Computed values

Zr6RhSn in No. 200 by PET-OMat-S (machine-learned potential) → frequency of the lowest Γ-point optical mode (negative values denote imaginary frequencies) 69.85 1/cm
Ta2V3 in No. 69, pressure: 8 GPa by SevenNet-0 (machine-learned potential) → frequency of the lowest Γ-point optical mode (negative values denote imaginary frequencies) 50.73 1/cm
AlBP2 in No. 115, +1% (001) biaxial strain, out-of-plane dimension fixed by r²SCAN → computed band-gap energy 1.1 eV
Zr2SnSSe5 in No. 156 by HSE06+D3(BJ) → effective mass of electrons 0.42 m0
Ba4SiGeS4Se4 in No. 6, [010] axis strained uniaxially by -0.75% by GGA-PBEsol → computed band-gap energy 2.0 eV
MoVC in No. 122 by mBEEF (remark: doubtful: it includes the strain energy of another functional's geometry) → formation energy per atom -0.2 eV atom⁻¹
rock-salt PbTe, [111] axis strained uniaxially by +3.6% by SevenNet-0 (machine-learned potential) → elastic strain energy 4.838 meV per atom, uniaxial stress (tension positive) 1.250 GPa
In5AlAs2Sb4 in P3m1, +2% biaxial strain in the (0001) plane, other dimensions held by GGA-PBEsol → elastic strain energy 8.399 meV per atom, average in-plane stress (tensile positive) 2.044 GPa
Sn4AsI5 in No. 12 by DSH → computed band-gap energy 0.7 eV
Ca3MgPAsI2 in No. 6 by GGA-PBEsol → isotropic aggregate VP 3.993 km s⁻¹, transverse acoustic velocity vT in polycrystalline form 2.301 km s⁻¹, Debye temperature (elastic) 249.6 K
Pb3FeNb2O9 in No. 164 by r²SCAN → magnetization M 0.3 μB per atom
Rb2YScSe4 in P2/m by HSE → computed band-gap energy 2.5 eV
Mg3ZnSe3Te in Pm by r²SCAN → cell volume per atom 27 A^3/atom
ScTaAu8 in No. 83 by WC → density of states N(E) averaged over approximately EF ± 0.4 eV 0.382 states/eV per atom
Na2SiGeH6 in No. 6 by mBJ → effective mass of electrons 0.60 m0
Ba3CaS4 in No. 65 by mBEEF → direction-averaged hole mass mh (harmonic mean) 0.671 m0